Calculated properties

Crystal  Space group  Theory  Result
Mn₂VMoO₆  P1  r2SCAN+U  mass per unit volume 5.38 g/cm³; energy relative to the most stable decomposition products 60 meV/atom
Mn₂Co₄SnSb  P4/mmm  PBE  mass per unit volume 9.01 g/cm³; energy relative to the most stable decomposition products -5 meV/atom; cohesive energy 4.30 eV/atom; total DOS at the Fermi energy 0.24 per eV per atom
Ba₃Zr₂O₅(O₂)₂  Cmce  r2SCAN+rVV10  total magnetic moment per atom 0.00 μB per atom
CsMnH₃  R3̄m  r2SCAN+rVV10  formation energy from the elements -0.16 eV/atom